DFT results

Compound & Case & Theory & Remark & Result \\
\hline
an adlayer of acac on Al/Cu-terminated η2-CuAl(001) (axes b < c < a) & 1.23 nm² cell, acac: acetylacetonate & RPBE//rev-vdW-DF2 & not checked against measurements; the surface itself rearranges; at best metastable in rev-vdW-DF2; the program warned about an electronic state; may be far too high, as forms that rebuild the surface were set aside & average formation energy per adsorbate at a coverage of 4.9 nm⁻², relative to gas-phase CH$_4$, H$_2$O and H$_2$ 6.87 eV \\
an adlayer of Al(CH3) on Al/Ru-terminated RuAl(110) & 1.01 nm² cell & RPBE//rev-vdW-DF2 & not checked against measurements; a forced packing, past saturation & adlayer formation energy per adsorbate at 10.9/nm², with bulk Al, gaseous CH$_4$ and gaseous H$_2$ as reference states 0.14 eV; adlayer formation energy per adsorbate at 11.8/nm², with bulk Al, gaseous CH$_4$ and gaseous H$_2$ as reference states 0.46 eV \\
O adatoms on Al-terminated D023-ZrAl$_3$(110) & supercell area of 1.47 nm² & optB88-vdW//rev-vdW-DF2 & not checked against measurements; the surface itself rearranges & adlayer formation energy per adsorbate at 21.1/nm², with gas-phase O$_2$ as the reference state -4.79 eV; adlayer formation energy per adsorbate at 21.8/nm², with gas-phase O$_2$ as the reference state -4.78 eV \\
an adlayer of NH on Al-terminated Ni2Al3(10-11) & 1.21 nm² cell & RPBE//rev-vdW-DF2 & not checked against measurements; the surface itself rearranges & average formation energy per adsorbate at a coverage of 6.6 nm⁻², relative to gas-phase NH$_3$ and H$_2$ -0.72 eV; average formation energy per adsorbate at a coverage of 8.3 nm⁻², relative to gas-phase NH$_3$ and H$_2$ -0.61 eV; average formation energy per adsorbate at a coverage of 10.8 nm⁻², relative to gas-phase NH$_3$ and H$_2$ -0.52 eV; average formation energy per adsorbate at a coverage of 12.4 nm⁻², relative to gas-phase NH$_3$ and H$_2$ -0.38 eV; average formation energy per adsorbate at a coverage of 13.2 nm⁻², relative to gas-phase NH$_3$ and H$_2$ -0.23 eV \\
adlayer of atomic Al on Al/Cu-terminated θ-CuAl2(101) & supercell area of 1.41 nm² & r²SCAN+rVV10//rev-vdW-DF2 & not checked against measurements; lies above a mixture of thinner and denser layers in rev-vdW-DF2 & average formation energy per adsorbate at a coverage of 6.4 nm⁻², relative to bulk Al -0.03 eV; average formation energy per adsorbate at a coverage of 8.5 nm⁻², relative to bulk Al -0.05 eV; average formation energy per adsorbate at a coverage of 10.7 nm⁻², relative to bulk Al -0.05 eV \\
surface-bound SiCl on the (100) facet of rhodium & supercell area of 1.16 nm² & r²SCAN+rVV10//rev-vdW-DF2 & a forced packing, past saturation & average formation energy per adsorbate at a coverage of 12.0 nm⁻², relative to gas-phase SiH$_4$, HCl and H$_2$ -2.67 eV; average formation energy per adsorbate at a coverage of 13.8 nm⁻², relative to gas-phase SiH$_4$, HCl and H$_2$ -1.95 eV \\
adlayer of atomic Ni on Ni/Si-terminated NiSi(010) (axes b < a < c) & supercell area of 1.16 nm² & rev-vdW-DF2 & not checked against measurements; the surface itself rearranges; at best metastable in rev-vdW-DF2; lies above a mixture of thinner and denser layers in rev-vdW-DF2 & average formation energy per adsorbate at a coverage of 10.4 nm⁻², relative to bulk Ni -0.14 eV \\
C5H5 adsorbate layer on Ti$_5$Si$_3$(0001) terminated by both Si and Ti & supercell area of 1.44 nm² & RPBE//rev-vdW-DF2 & not checked against measurements; the surface itself rearranges; a forced packing, past saturation & average formation energy per adsorbate at a coverage of 4.9 nm⁻², relative to gas-phase CH$_4$ and H$_2$ 7.15 eV \\
surface-bound NH on the (100) facet of iridium & supercell area of 1.19 nm² & RPBE//rev-vdW-DF2 & the surface itself rearranges; lies above a mixture of thinner and denser layers in rev-vdW-DF2 & average formation energy per adsorbate at a coverage of 9.2 nm⁻², relative to gas-phase NH$_3$ and H$_2$ 0.69 eV \\